Simulation summary

Q: What does r2SCAN give for In2Cu3 in P-3m1, #164?
A: The heat of formation is 0.00 eV atom⁻¹.

Task: estimate the r2SCAN+U result for SrMn2O(PO4)2 in C2.
Answer: heat of formation -2.55 eV atom⁻¹

Task: estimate the r2SCAN result for RuO3 in P6_322, #182.
Answer: heat of formation -0.83 eV atom⁻¹

Task: estimate the PBEsol result for HfSi2O6 in C2/c, #15.
Answer: heat of formation -3.06 eV atom⁻¹

Q: What does r2SCAN give for AgNdAs2 in P4/nmm, #129?
A: The heat of formation is -0.90 eV atom⁻¹.

Task: estimate the HSE06 result for SnGaCa2N in P2_1/m, #11.
Answer: heat of formation -0.66 eV atom⁻¹

Task: estimate the r2SCAN result for Rh2Cu in P-3m1.
Answer: heat of formation 0.05 eV atom⁻¹

Task: estimate the r2SCAN result for IrZr in Cmcm, #63.
Answer: heat of formation -0.97 eV atom⁻¹

Q: What does r2SCAN give for RuMgLaBaO6 in Cm, #8?
A: The heat of formation is -2.65 eV atom⁻¹.

Q: What does r2SCAN give for TiGdSbO6 in P312, #149?
A: The heat of formation is -2.81 eV atom⁻¹.

Task: estimate the HSE06 result for Nb2SrO4 in Pbcm, #57.
Answer: heat of formation -2.75 eV atom⁻¹

Q: What does r2SCAN give for K2SnBi in Pbcm?
A: The heat of formation is -0.45 eV atom⁻¹.

Task: estimate the r2SCAN result for Ca2ZnO3 in P-3m1.
Answer: heat of formation -2.62 eV atom⁻¹

Q: What does r2SCAN give for AuLaCa2F8 in I4/mmm, #139?
A: The heat of formation is -3.62 eV atom⁻¹.

Q: What does r2SCAN give for ScMoSi in P-62m?
A: The heat of formation is -0.51 eV atom⁻¹.

Task: estimate the r2SCAN+rVV10 result for PbZnBa in P6_3/mmc, #194.
Answer: heat of formation -0.55 eV atom⁻¹